{"compound": "otherwise clean Si(001)-2×1, calculated in a cell of four dimers", "system": "reaction Cl* + H* → HCl(g) (recombinative desorption) at neighbouring atoms of two dimers in one row (Si-Cl and Si-H), A = 1.18 nm² per surface cell", "method": "rev-vdW-DF2//r²SCAN+rVV10", "remark": "not checked against measurements", "ΔE_rxn (separated products) [eV]": 2.35}
{"compound": "a Si dangling bond (backed by two N and one O) near the interface of Si2N2O on Si(001)", "system": "3.5 Å into the amorphous Si2N2O from interface 1, total charge 0, reaction: Si• + HCl → Si-Cl + H", "method": "HSE06", "remark": "one path at one site in one model; an end point may not be fully relaxed; not checked against measurements", "ΔE_rxn (separated reactants → separated products) [eV]": 1.01}
{"compound": "gas-phase reaction TaI5 + H2S → TaI4(SH) + HI", "method": "ωB97M-V//PBE0-D3(BJ)", "remark": "not checked against measurements", "reaction enthalpy change, ΔH_rxn (298 K) [kJ/mol]": 12.7, "G(products) − G(reactants) at 298 K and 1 bar [kJ/mol]": 11, "G(products) − G(reactants) at 500 K and 1 bar [kJ/mol]": 9, "G(products) − G(reactants) at 700 K and 1 bar [kJ/mol]": 7}
{"compound": "MoC", "space_group": "P-6m2, #187", "system": "Co_Mo center", "method": "r2SCAN", "Co Bader charge [e]": 0.55, "μ(Co) [μB]": 0.0, "relaxation volume ΔV_rel [Å^3]": -3.7, "shortest cobalt-carbon distance [Å]": 2.18, "shortest cobalt-molybdenum distance [Å]": 2.78}
{"compound": "α-quartz SiO2", "space_group": "P3_221, #154", "system": "Mg_Si-V_O, charge 0, atom: O with 3 Si at 1.77 to 1.82 Å, 1.8 Å from the defect", "method": "HSE06 ΔSCF on r²SCAN geometries", "remark": "such values missed their lab check; an unsure alignment", "O 1s binding energy shift with respect to the pristine bulk [eV]": 2.53}
{"compound": "surface reaction Mo(N(CH3)2)4(ads) → Mo(CH3NCH2)(N(CH3)2)3(ads) + H(ads) on Mo(110) at a preadsorbed Si coverage of 14.3 nm⁻²", "system": "in-plane cell area 1.75 nm²", "method": "r²SCAN+rVV10//rev-vdW-DF2", "remark": "the same calculation in rev-vdW-DF2 missed its lab check on clean surfaces' barriers; includes a transfer of charge that depends on the cell, and is probably overstated", "forward activation barrier from the adsorbed reactant [eV]": 0.74}
{"compound": "H interstitial in amorphous In-Ga-Zn-O (In:Ga:Zn = 10:1:1)", "system": "sample #1, 177 atoms", "method": "HSE06 (relaxed in HSE06)", "remark": "a learned potential made the glass; not checked against measurements; the RPA puts such levels lower in energy", "depth of the (+1/-1) level below the conduction band edge with each charge state at its most stable site and only the hydride counted at -1 [eV]": -1.36, "defect level +1/-1 below EC (positive = below the CBM), with each charge state at its minimum-energy site [eV]": -1.08}
{"compound": "heavily doped SiGe (F-43m) with 3.12% substitution of Ge by Ga ([Ga] = 7.3×10²⁰ cm⁻³)", "system": "ordered alloy phase, periodic dopants in the neutral charge state, undoped r2SCAN lattice vectors, spin-orbit effects omitted", "method": "LAK on r²SCAN geometries", "remark": "the same calculation in HSE06 missed its lab check", "free-hole optical mass m_opt [m0]": 0.335, "intraband plasma frequency [eV]": 1.74}
{"compound": "BeO", "space_group": "P63mc", "system": "inversion domain boundary of the type IDB* on (10-10), under 2% tensile biaxial strain in the plane", "method": "LDA on r²SCAN geometries", "remark": "not checked against measurements", "fault energy per unit area [mJ/m²]": 173}
{"compound": "bare Ru(0001) versus methylated amorphous SiO2 (a model of SiOCH), with 2.8 Si-CH3 and 1.4 OH per nm²", "system": "initial uptake of RuO4 after the inhibitor 2,2,6,6-tetramethyl-3,5-heptanedione (enol) (100 Pa; a layer with a one-molecule gap in each cell wherever it stays), precursor at 10 Pa", "method": "transition-state theory on r²SCAN+rVV10 (no better than guessing on published processes)", "remark": "this method missed its lab check on sticking probabilities; first steps on ideal surfaces, not a film's selectivity; one patch of a glass that a learned potential made; the slab may have a lower form; this approach missed its lab check on selectivity; uptake on Ru(0001) is rough; uptake on SiOCH may be too low", "decadic logarithm of the uptake rate ratio r(Ru(0001))/r(SiOCH) at 150 °C": 13.2, "decadic logarithm of the uptake rate ratio r(Ru(0001))/r(SiOCH) at 250 °C": 11.5, "decadic logarithm of the uptake rate ratio r(Ru(0001))/r(SiOCH) at 350 °C": 10.2}
{"compound": "an isolated pair of neutral V and Zr atoms", "system": "lowest electronic state found, relative to the separate atoms", "method": "scalar-relativistic LDA", "remark": "not checked against measurements", "potential energy of interaction with the atoms 0.6 Å apart [eV]": 874.7, "potential energy of interaction with the atoms 0.7 Å apart [eV]": 514.7, "potential energy of interaction with the atoms 0.8 Å apart [eV]": 297.4, "potential energy of interaction with the atoms 0.9 Å apart [eV]": 173.4, "potential energy of interaction with the atoms 1 Å apart [eV]": 103.7, "potential energy of interaction with the atoms 1.1 Å apart [eV]": 60.86}
{"compound": "4H-SiC", "space_group": "P6_3mc, #186", "system": "C_Si-H_i, 4H polytype, charge 0, spin 1/2, on the hexagonal site of Si, about Cs symmetry, nucleus: Si with 4 C at 1.88 to 1.90 Å, 2.62 Å from the atom with the most spin, mean of 2 alike", "method": "HSE06", "remark": "the isotropic part lacks core polarization", "weakest principal silicon-29 hyperfine coupling [MHz]": -57.1, "middle principal silicon-29 HFC value by magnitude [MHz]": -58.6, "silicon-29 hyperfine interaction along the principal axis of strongest coupling [MHz]": -68.3}